HfSiO4 (space group I41/amd), B on Si's site next to Ti on Hf's site, in its lowest form at each charge
functional: DD-r2SCAN
remark: the pair may not be bound; not checked against measurements
V<sub>rel</sub> (q = -2, E<sub>F</sub> = VBM): -5.8 Å³
relaxation volume for q = -2, E<sub>F</sub> at the CBM: -13.6 Å³

cubic diamond (C), N–Sn complex (N<sub>C</sub>–Sn<sub>C</sub>), charge 0, spin 1/2, about Cs symmetry, nucleus: N with 2 C at 1.41 Å and 1 Sn at 1.85 Å, part of the defect, 2.01 Å from the atom with the most spin
functional: hybrid DFT (HSE06)
spin-up minus spin-down p occupation in the atom's PAW sphere: 0.127 electrons

Ir (space group Fm-3m), cleavage through a sheet of Au on Ir sites in the (111) plane, 3.91 Au per nm² or 1 per 4 primitive cells of the plane, neutral cell, cut between atomic planes 2.22 Å apart
functional: PBEsol on rescaled r2SCAN geometries
remark: not checked against measurements
change in rigid work of separation per Au atom relative to the pure crystal: -1.13 eV
ideal cleavage strength (rigid separation, estimated at the opening where the r2SCAN stress peaks): 38.4 GPa
relative change in peak traction compared with the pure crystal, estimated at the r2SCAN peak opening: -14.1 %

Si0.5Ge0.5(100)-(2×1), with one F on each dimer atom, etch step (*Si)GeF3 + HF(g) → *SiH + GeF4(g) (HF breaking the last Ge-Si back bond; once the site has reacted with 2 F2), at the Ge that starts bonded to F at 1.70, F at 1.76, F at 1.76, F at 2.27 and Si at 2.37 Å, whose 2.37 Å bond breaks, 1.22 nm² cell
functional: HSE06-D3(BJ)//r2SCAN+rVV10 with a ωB97M-V cluster correction
remark: r2SCAN+rVV10 missed its lab check on barriers; may include the relief of strain in an etched pit; one random arrangement of the alloy; other bonds change too
ΔE‡_rev (adsorbed products → TS): 2.20 eV

amorphous gallium-zinc oxide (2:1 Ga:Zn), O atom (bonded to 3 Ga; 2.85 Å from the defect) at interstitial H (charge +1; as a hydroxyl; nearest metals Zn at 2.4 Å, Ga at 2.5 Å, Ga at 2.8 Å, Ga at 2.8 Å and Ga at 2.9 Å)
functional: DFT (r2SCAN)
remark: such values missed their lab check; a learned potential made the glass; includes a lasting rearrangement of the glass
¹⁷O quadrupolar coupling constant C_Q: 5.53 MHz
η<sub>Q</sub>: 0.28

A-type La<sub>2</sub>O<sub>3</sub>, Ge–Ge complex (Ge<sub>La</sub>–Ge<sub>La</sub>), charge state +1, total spin 1/2, approximate point group C1
functional: r2SCAN on HSE06 geometries
remark: this charge is never the stable one
total germanium spin population: 0.48 electrons
total lanthanum spin population: 0.03 electrons
total oxygen spin population: 0.49 electrons

amorphous phase of In-Ga-Zn-O with 10:1:1 cation stoichiometry, O atom (bonded to 3 In and 1 Ga; 2.64 Å from the defect) at an O vacancy holding one H (charge +1; as H on metal; the missing O was bonded to 3 In and 1 Ga; nearest metals Ga at 1.8 Å, In at 2.2 Å, In at 2.5 Å, In at 2.8 Å and In at 3.6 Å)
functional: HSE06 on r2SCAN geometries
remark: such values missed their lab check; a learned potential made the glass; the structure isn't a minimum in HSE06
¹⁷O quadrupolar coupling constant C_Q: -2.24 MHz

freestanding monolayer h-BN, one impact of a neutral 5 eV Cl atom, at normal incidence, aimed 0.1 Å from the highest B, flight line 0.10 Å from B and 1.38 Å from N, both in the top level, 0 K slab, depth below the top host atom, with heights above it negative
functional: r2SCAN molecular dynamics
remark: one trajectory, not a mean
projectile's kinetic energy 1.3 fs into the simulation: 5.24 eV
projectile's kinetic energy 13.1 fs into the simulation: 5.24 eV
projectile's kinetic energy 24.9 fs into the simulation: 4.91 eV
projectile's kinetic energy 39.2 fs into the simulation: 1.45 eV
projectile's kinetic energy 41.2 fs into the simulation: 0.79 eV
projectile's kinetic energy 81.5 fs into the simulation: 0.58 eV